Computed values

RnF3 [P21/c] by HISS+SOC (remark: doubtful) → hole effective mass (harmonic mean over directions) 8.830 mₑ
Lu3NbO7 [Cmcm] by DFT-PBEsol → hole effective mass (harmonic mean over directions) 3.365 mₑ, arithmetic mean of the Voigt and Reuss shear moduli 89.58 GPa, E_Hill 225.7 GPa, VRH Poisson's ratio 0.260, polycrystalline P-wave velocity 5.554 km s⁻¹
monoclinic Cu₂B₂S₃Se [Pc] by DFT-r2SCAN → hole effective mass (harmonic mean over directions) 0.519 mₑ, energy measured from that of the C2 ordering with an unlike-pair fraction of 50% 3.100 meV atom⁻¹
rhombohedral In₂LaNaI₆ [R3] by optPBE-vdW → hole effective mass (harmonic mean over directions) 1.727 mₑ
hexagonal LiIBr₂ [P6₃/mmc] by WC → hole effective mass (harmonic mean over directions) 1.125 mₑ, elastic stiffness constant C11 20.00 GPa, elastic stiffness constant C12 7.92 GPa, elastic stiffness constant C13 13.26 GPa, elastic stiffness constant C33 95.99 GPa
orthorhombic ZnCd₂SSe₂ [Cmc2₁] by AM05 → hole effective mass (harmonic mean over directions) 0.278 mₑ
Al7PAs2Sb4 [R3m], at 6 GPa by mTASK → hole effective mass (harmonic mean over directions) 0.331 mₑ
cubic krypton (Kr) [Fm-3m], at 3 GPa by revTPSS → hole effective mass (harmonic mean over directions) 1.320 mₑ
cubic TaRb₃S₄ [I-43m], on the lattice of Rb3TaSe4 by rMGGAC → hole effective mass (harmonic mean over directions) 2.098 mₑ
PbZnS2 [P3m1], at 2 GPa by DFT-PBEsol → hole effective mass (harmonic mean over directions) 0.524 mₑ
hexagonal PdCaO₃ [P6₃/mmc], at 8 GPa by DFT-PBEsol → hole effective mass (harmonic mean over directions) 1.865 mₑ
monoclinic C₁₂H₈O₂S [C2/c], at 0.5 GPa by GAM → hole effective mass (harmonic mean over directions) 2.921 mₑ
Al2B4As3PSb2 [Cm], +1.5% uniaxial strain along [010] by DFT-PBEsol → hole effective mass (harmonic mean over directions) 0.257 mₑ, strain energy 2.107 meV atom⁻¹, applied uniaxial stress (σ > 0 for tension) 2.517 GPa
monoclinic C₆Cl₂N₂S₄ [P2₁/c], at 6 GPa by r²SCAN+D3(BJ) (remark: doubtful) → hole effective mass (harmonic mean over directions) 1.176 mₑ
tetragonal CuBaTeF [P4/nmm], on the lattice of BaCuSeF by DFT-PBEsol → hole effective mass (harmonic mean over directions) 0.395 mₑ
CaZnAsH [R-3m] by DFT-PBEsol → hole effective mass (harmonic mean over directions) 0.257 mₑ
triclinic Al₄Se₄BrClI₂ [P1] by vdW-DF2 (remark: doubtful) → hole effective mass (harmonic mean over directions) 0.760 mₑ
rhombohedral Cu₃KRb₂P₂ [R-3m] by vdW-DF3-opt2 → hole effective mass (harmonic mean over directions) 1.082 mₑ
triclinic Ga₃AlTeSeS₂ [P1], P1 order with 50% unlike pairs by DFT (LDA) (remark: doubtful) → hole effective mass (harmonic mean over directions) 0.355 mₑ
thiourea (thiocarbamide) [Pnma], +2.4% uniaxial strain along [001], other dimensions held by HSE06+D3 (remark: doubtful) → hole effective mass (harmonic mean over directions) 1.532 mₑ
orthorhombic LaCa₃NP₂ [Immm] by DFT-r2SCAN (remark: doubtful) → hole effective mass (harmonic mean over directions) 0.496 mₑ
beta-divanadium pentoxide [P2₁/m] by r²SCAN+D3(BJ) → hole effective mass (harmonic mean over directions) 2.353 mₑ
Sc2GaF9 [P-3m1], -2.4% uniaxial strain along [0001] by GLLB-SC (remark: doubtful) → hole effective mass (harmonic mean over directions) 1.317 mₑ
tetragonal TiZr₃Sr₄O₁₂ [P4/mmm], at 2 GPa by DFT-PBEsol (remark: doubtful) → hole effective mass (harmonic mean over directions) 1.392 mₑ
CsInCdCl6 [P312] by DFT (LDA) (remark: doubtful) → hole effective mass (harmonic mean over directions) 5.804 mₑ
anatase-type tin(IV) oxide, on the lattice of ZrO2 by DFT-PBEsol (remark: doubtful) → hole effective mass (harmonic mean over directions) 4.860 mₑ
rhombohedral magnesium selenide (MgSe) [R3m] by N12 → hole effective mass (harmonic mean over directions) 0.564 mₑ
rhombohedral Zn₃Mg₂S₂Te₃ [R3m], -1% uniaxial strain along [1-100] by DFT-PBEsol → hole effective mass (harmonic mean over directions) 0.279 mₑ, strain energy 0.478 meV atom⁻¹, applied uniaxial stress (σ > 0 for tension) -0.574 GPa
CaSbAsO6 [P-31m] by DFT-PBEsol (remark: doubtful: two programs disagree under PBEsol) → hole effective mass (harmonic mean over directions) 4.201 mₑ
triclinic C₆H₄INO₂ [P-1], at 1.5 GPa by r²SCAN+D3(BJ) (remark: doubtful: two programs disagree under rVV10) → hole effective mass (harmonic mean over directions) 1.384 mₑ
trigonal Al₃Ga₅Se₇S [P3m1] by mTASK → hole effective mass (harmonic mean over directions) 3.086 mₑ
scheelite-type lutetium vanadate, +2.25% shear strain between [001] and [100] by EV93 → hole effective mass (harmonic mean over directions) 2.259 mₑ